Calculated properties

orthorhombic Ag$_{7}$Au$_{5}$ (No. 25) by r2SCAN => DOS at E$_{F}$ 0.26 per eV per atom
tetragonal AgCuIn$_{4}$ (No. 140) by r2SCAN => DOS at E$_{F}$ 0.33 per eV per atom